Computed values

- Sc2Ru3Co (space group R-3m): PET-OMat-S (machine-learned potential) volume 15.7 Å³ per atom